First-principles data

cadmium-doped HfO₂, monoclinic P21/c polymorph, 9.38% cation-site substitution, 4.69% of O sites vacant as compensation, σ = 0, single SQS configuration, Hf₂₉Cd₃O₆₁
functional: DFT (LDA)
remark: not checked against measurements
energy relative to the polar orthorhombic Pca2_1 phase: -19.8 meV per formula unit

P21/c-phase ZrO₂ with 12.5% of cation sites Gd, 6.25% of cation sites Si and 3.12% of O sites vacant to compensate charge, σ = 0, single SQS configuration, Zr₂₆Gd₄Si₂O₆₂
functional: HSE06 on r2SCAN+rVV10 geometries
remark: not checked against measurements; the polar phase is strongly distorted
energy relative to the polar orthorhombic Pca2_1 phase: -20.4 meV per formula unit

P21/c-phase HfO₂ with 6.25% of cation sites La, 3.12% of cation sites Ce and 1.56% of O sites vacant to compensate charge, σ = 0, single SQS configuration, Hf₂₉La₂CeO₆₃
functional: HSE06 on r2SCAN+rVV10 geometries
remark: not checked against measurements
energy relative to the polar orthorhombic Pca2_1 phase: -35.6 meV per formula unit

N-substituted m-phase Hf₀.₅Zr₀.₅O₂ (P21/c) with an anion-site N fraction of 3.12% and a compensating O-vacancy fraction of 1.56%, σ = 0, single SQS configuration, Hf₁₆Zr₁₆O₆₁N₂
functional: DFT (LDA)
remark: not checked against measurements
energy relative to the polar orthorhombic Pca2_1 phase: -52.7 meV per formula unit

antipolar Pbca phase of HfO₂ with Sc and Ta substituted on 6.25% and 6.25% of the cation sites, respectively, σ = 0, single SQS configuration, Hf₂₈Sc₂Ta₂O₆₄
functional: HSE06 on r2SCAN+rVV10 geometries
remark: not checked against measurements
energy relative to the polar orthorhombic Pca2_1 phase: -11.5 meV per formula unit

antipolar orthorhombic (Pbca) Hf0.5Zr0.5O2 with Sc on 18.8% of the cation sites and compensating vacancies on 4.69% of the O sites, stress-free, one quasi-random Hf13Zr13Sc6O61 cell
functional: DFT-r2SCAN
remark: not checked against measurements; the polar phase is strongly distorted; a more distorted form of the stress-free polar phase is lower
energy relative to the polar orthorhombic Pca2_1 phase: -7.3 meV per formula unit

La/Nb co-doped tetragonal HfO₂ (P42/nmc) with 3.12% La and 3.12% Nb on the cation sites, σ = 0, single SQS configuration, Hf₃₀LaNbO₆₄
functional: DFT (LDA)
remark: the same calculation in r2SCAN+rVV10 missed its lab check; the tetragonal cell is distorted, and is tetragonal only on average
energy relative to the polar orthorhombic Pca2_1 phase: 56.5 meV per formula unit

Gd-Ta co-doped Pbcn HfO₂ (3.12 cat.% Gd, 3.12 cat.% Ta), σ = 0, single SQS configuration, Hf₃₀GdTaO₆₄
functional: DFT (LDA)
remark: not checked against measurements
energy relative to the polar orthorhombic Pca2_1 phase: 118.7 meV per formula unit

Pbca Hf₀.₅Zr₀.₅O₂ doped with 6.25% Sc on the cation sublattice, with 1.56% charge-compensating plus 3.12% uncompensated vacancies on the O sublattice, σ = 0, single SQS configuration, Hf₁₅Zr₁₅Sc₂O₆₁
functional: DFT-r2SCAN
remark: not checked against measurements
energy relative to the polar orthorhombic Pca2_1 phase: -9.6 meV per formula unit

tetragonal (P42/nmc) Hf0.5Zr0.5O2 with Zn on 9.38% of the cation sites and compensating vacancies on 4.69% of the O sites, stress-free, one quasi-random Zr15Hf14Zn3O61 cell
functional: DFT-PBEsol
remark: the same calculation in r2SCAN+rVV10 missed its lab check; the tetragonal cell is distorted, and is tetragonal only on average
energy relative to the polar orthorhombic Pca2_1 phase: -38.0 meV per formula unit

antipolar Pbca phase of HfO₂ with Ga and Ta substituted on 12.5% and 12.5% of the cation sites, respectively, σ = 0, single SQS configuration, Hf₂₄Ga₄Ta₄O₆₄
functional: DFT-PBEsol
remark: not checked against measurements
energy relative to the polar orthorhombic Pca2_1 phase: 8.8 meV per formula unit

t-HfO₂:Mg (P42/nmc) with 6.25% Mg on the cation sublattice and 3.12% charge-compensating V_O on the O sublattice, σ = 0, single SQS configuration, Hf₃₀Mg₂O₆₂
functional: DFT-r2SCAN
remark: the same calculation in r2SCAN+rVV10 missed its lab check; the tetragonal cell is distorted, and is tetragonal only on average
energy relative to the polar orthorhombic Pca2_1 phase: 17.1 meV per formula unit

antipolar orthorhombic (Pbca) HfO2 with Be on 9.38% of the cation sites and compensating vacancies on 4.69% of the O sites, stress-free, one quasi-random Hf29Be3O61 cell
functional: DFT (LDA)
remark: not checked against measurements; the polar phase is strongly distorted; a more distorted form of the stress-free polar phase is lower
energy relative to the polar orthorhombic Pca2_1 phase: -11.4 meV per formula unit